DFT results

Ho2RhSi3 in P63/mmc by r2SCAN -> average imaginary part of the interband relative permittivity (800–2500 nm) 24
V3Ru5 in Pbam by r2SCAN -> CIELAB lightness 85, CIELAB a* 0.00, CIE 1976 b* coordinate -1, CIELAB chroma C* 1
RbSb2Te4 in P-1, 121Sb Mössbauer spectrum by r2SCAN+rVV10 -> average Mössbauer isomer shift (IS) referenced to InSb -4.85 mm/s
NaLiNpS3 in P21/m by r2SCAN -> average QTAIM atomic volume of Na 9.2 Å3, average QTAIM atomic volume of Li 4.1 Å3, average QTAIM atomic volume of Np 19.2 Å3, average QTAIM atomic volume of S 32.9 Å3
InAlCr2O6 in R3 by r2SCAN+U -> E_VBM − E_VBM(opposite spin) 1.22 eV, width of the fully spin-polarized energy window above the CBM 0.72 eV
YMgCu10 in Pmmm by r2SCAN -> per-atom electron population of the occupied Y(4d) states 2.3, centre of gravity of the occupied Y 4d states with respect to the Fermi energy -2.96 eV, per-atom electron population of the occupied Cu(3d) states 9.8, centre of gravity of the occupied Cu 3d states with respect to the Fermi energy -3.22 eV
RbFePaO5 in C2/c by r2SCAN+U -> valence-band hole effective mass at an angle of 12° to c 2.4 m_0, m_h* (12° from a*) 3.8 m_0, hole eff. mass (b direction) 6.9 m_0
TiTaNi in Fmmm by r2SCAN -> electronic DOS at the Fermi energy 1.00 per eV per atom
Ni2Ga in P63/mmc by r2SCAN -> C_abs/V of a small sphere in water (400–700 nm) 25 μm²/μm³, C_abs/V of a small sphere in water (700–1350 nm) 4.9 μm²/μm³
Ga2SnSe4 in Cccm by r2SCAN+rVV10 shifted to the HSE06 gap -> calculated optical absorption onset relative to E_g 0.11 eV, optical absorption edge at 10 μm⁻¹ (direct transitions only) 2.66 eV, linear absorption coefficient (direct transitions, 589 nm) 0.00 per μm, photovoltaic efficiency limit of a 0.5 μm film from direct optical transitions 18.6 %
K2LiCrBr6 in P-3m1 by HSE06 -> calculated VBM–CBM gap 3.00 eV
TiFeCuGa in F-43m by r2SCAN -> bulk modulus K 148 GPa
C16H17NSi in P21/m by r2SCAN+rVV10 -> average Bader charge of N -1.32 e, average Bader charge of H 0.03 e, average Bader charge of Si 2.92 e, average Bader charge of C -0.13 e
MoAl3 in Immm by r2SCAN -> interband imaginary permittivity ε″ at 3 eV 25, interband imaginary permittivity ε″ at 5 eV 17
Sc5IrPt4 in P4/mmm by r2SCAN -> reflectance at 450 nm 18 %, reflectance at 550 nm 55 %, reflectance at 633 nm 65 %, reflectance at 650 nm 66 %
Ti4CAs2P in P-3m1 by r2SCAN -> V_zz at the P nucleus 0.27 ×10²¹ V/m², asymmetry parameter of the electric field gradient at P 0.00
SmPd2As2 in I4/mmm by r2SCAN (remark: 4f levels left out) -> calculated VBM–CBM gap 0.00 eV
Y2IrPt3Ga4 in P-4m2 by r2SCAN -> mean atomic volume 18.2 Å^3/atom
VO2 in P-1 by HSE06 -> calculated direct band gap 2.47 eV
C10H16O4S2 in P-1 by r2SCAN+rVV10 -> rigidity modulus 6.9 GPa, E 18.1 GPa, transverse contraction ratio 0.31, D_calc 1.55 g/cm^3, bulk modulus 15.2 GPa, universal anisotropy index (5G_V/G_R + K_V/K_R − 6) 2.2
Sb4Se3S3 in P21/m by r2SCAN+rVV10 -> single-crystal elastic constant C46 -1.9 GPa
Rb3Pb2NpS6 in C2/m by r2SCAN+rVV10 -> magnetic moment per atom 0.00 μB per atom
Sr5Br8Cl2 in P4/n by r2SCAN + spin-orbit coupling -> VB spin splitting 0.00 meV, k-linear spin-splitting coefficient of the valence band 0.00 eV Å, CB spin splitting 0.00 meV, spin-splitting strength α in the conduction band 0.00 eV Å
HfRhPtAu in I-4m2 by r2SCAN -> ρλ along the worst axis 16.6 ×10⁻¹⁶ Ω m²
CdCoBr4 in C2221 by r2SCAN+U+rVV10 -> mean atomic volume 30.4 Å^3/atom
Li3Sr2C6O6N6F in P63/m by r2SCAN -> m_e* 4.80 m_0
Sr3Pd7Zn2 in R-3m by r2SCAN -> ρλ along the worst axis 23.7 ×10⁻¹⁶ Ω m²
Hf6Rh7Al16 in Fm-3m by r2SCAN -> unscreened intraband plasma energy 2.47 eV, total solar absorptance of an opaque surface 47 %, fraction of daylight transmitted by a 10-nm-thick film 23 %, average imaginary part of the interband relative permittivity (800–2500 nm) 34
Sr3AuGa3Ge2 in P-62m by r2SCAN -> ε_1 at 633 nm -3.8, imaginary dielectric function ε_2(633 nm) 33
CaAuZn2Sn in I4mm by r2SCAN -> rigidity modulus 15.5 GPa, E 43.1 GPa, transverse contraction ratio 0.39, D_calc 7.53 g/cm^3, bulk modulus 65.9 GPa, universal anisotropy index (5G_V/G_R + K_V/K_R − 6) 0.37
Mg8IrAu2 in C2/m by r2SCAN -> calculated VBM–CBM gap 0.00 eV
Sc8GaS4 in I4/m by r2SCAN -> interband imaginary permittivity ε″ at 0.5 eV 45, interband imaginary permittivity ε″ at 0.75 eV 50, interband imaginary permittivity ε″ at 1 eV 32, interband imaginary permittivity ε″ at 1.25 eV 24, interband imaginary permittivity ε″ at 1.5 eV 16, interband imaginary permittivity ε″ at 2 eV 13